At the r2SCAN and HSE06 level, Gd2MoO6 (gadolinium molybdenum oxide) (space group I-42m, tetragonal) shows a static dielectric constant κ of 12.6. According to r2SCAN and HSE06, Co3VSe2S2 (space group Cmm2, orthorhombic) has a static dielectric constant κ of 13.8. According to r²SCAN, RbLaF4 (rubidium lanthanum fluoride) (space group Pnma, orthorhombic) has a static dielectric constant κ of 8.2. According to r2SCAN and r2SCAN+rVV10, Na2S·5H2O (space group Cmcm, orthorhombic) has a static dielectric constant κ of 5.6. According to r2SCAN+U and HSE06, AlCrO3 (space group R-3) has a static dielectric constant κ of 10.1. According to r²SCAN, Bi2TiO5 (space group Cmc21) has a static dielectric constant κ of 33.3. At the r²SCAN level, K2Ge(IO3)6 (space group R-3) shows a static dielectric constant κ of 12.5. According to r2SCAN+U and HSE06, eldfellite (NaFe(SO4)2) has a static dielectric constant κ of 8.8. According to r2SCAN+U and HSE06, NiCoCr4S8 (nickel cobalt chromium sulfide) (space group F-43m, cubic) has a static dielectric constant κ of 10.7. According to r²SCAN, AgZn2BO4 (space group I-42m) has a static dielectric constant κ of 10.3. At the r²SCAN level, K3AuSn4 intermetallic (space group Pmmn, orthorhombic) shows a static dielectric constant κ of 16.0. According to r2SCAN and r2SCAN+rVV10, hexagonal Rb3Sb (space group P63/mmc, hexagonal) has a static dielectric constant κ of 11.9. At the r2SCAN and r2SCAN+rVV10 level, MgCdSe2 (magnesium cadmium selenide) (space group P-4m2, tetragonal) shows a static dielectric constant κ of 8.0. Experimentally, Sm2Mo3O12 (phase not stated) has a static permittivity of 12 (298 K). According to r²SCAN, Sm2Mo3O12 (samarium molybdenum oxide) (space group C2/c, monoclinic) has a static dielectric constant κ of 11.5. At the r²SCAN level, Ba2MoO5 (space group P1) shows a static dielectric constant κ of 9.9. According to r2SCAN and r2SCAN+rVV10, GaS2 (gallium sulfide) (space group P-1, triclinic) has a static dielectric constant κ of 8.6.